Simulation summary

We ran RPBE//rev-vdW-DF2 on the reaction MoOF4* → MoOF3* + F* on Mo(110) precovered with 10.7 Si per nm² (1.12 nm² cell) and found that its forward activation barrier from the adsorbed reactant is 0.14 eV and its apparent activation energy relative to the gas-phase reactant is -0.09 eV.